{"formula": "monoclinic TiNb2C2", "sg": "C2/c", "case": "(11-1) surface, sites: 1", "xc": "RPA, on RPBE's structures", "RPA adsorption energy of Cl [eV]": -2.99}